Simulation summary

Crystal & Symmetry & Case & Theory & Result & lab value \\
\hline
GeBi₂Sb₂Se₇ & P3m1, no. 156 & -0.5% biaxial strain in the (0001) plane & rVV10 & lattice constant a 4.139 Å; lattice constant c 22.66 Å; density 6.358 g/cm³; mean distance to the nearest neighbour 2.890 Å; shortest distance from Sb to its first shell of neighbours 2.850 Å; longest distance from Sb to its first shell of neighbours 3.070 Å & - \\
VSeTe & P6̄m2, no. 187 & P-6m2 order with 30% unlike pairs & r²SCAN & calculated band gap 0.00 eV & - \\
MnTe & Cmc2₁, no. 36 & - & RPBE & calculated band gap 1.29 eV & MnTe (NiAs type, P63/mmc): optical gap 1.3 eV (bulk, p-d transition) \\
VTi₃K₂O₉ & C2/m, no. 12 & - & r²SCAN & net moment 0.07 μB per atom & - \\
AlMn₃Ni₄ & Im3̄m, no. 229 & - & PBEsol & density of states within about 0.2 eV of the Fermi level 0.800 states/eV per atom; spin polarisation near the Fermi level -43.54 %; elastic constant C11 161.5 GPa; elastic constant C12 174.7 GPa; elastic constant C44 123.1 GPa; largest spin moment on one atom 3.308 μB & - \\
AlGa₂As₃ & P3m1, no. 156 & +2% uniaxial strain along [11-20] & LDA & lowest optical phonon at the zone centre (negative if imaginary) 55.72 cm⁻¹ & - \\
H₂CdGeO₄ & Pm, no. 6 & - & PBE & hole mass (harmonic mean over directions) 1.550 m_e & - \\
AlSb & P6₃/mmc, no. 194 & at 0.5 GPa & PBE & density 5.222 g/cm³; mean distance to the nearest neighbour 2.872 Å; shortest distance from Al to another atom 2.872 Å & AlSb (cubic, F-43m) at ambient pressure: density 4.26 g/cm³ (298 K) \\